DFT results

[r2SCAN+rVV10] AgBiP2Se6 (R-3, #148): density = 5.52 g/cm3, E_compound − E_competing phases = -17 meV atom⁻¹, E_coh per atom = 3.14 eV atom⁻¹
[r²SCAN] MoP5 (P21/m): volume = 17.8 Å3/atom